Computed values

| formula | symmetry | system | method | remark | result | experiment |
|---|---|---|---|---|---|---|
| AlB2-type MnB2 | - | - | r2SCAN meta-GGA | - | calculated band gap 0.00 eV | band gap 0 eV (a metal, no gap) |
| La2Th | P6/mmm, no. 191 | (21-30)-oriented surface | r2SCAN+rVV10 | perhaps lowered by a distortion | surface energy 1.05 J/m² | - |
| Zr2InSn3 | C2, no. 5 | - | r2SCAN meta-GGA | - | calculated band gap 0.00 eV | - |
| LuZnBe(PO4)F4 | I-4m2 | - | r2SCAN meta-GGA | - | shear modulus 51 GPa; Young's modulus 136 GPa | - |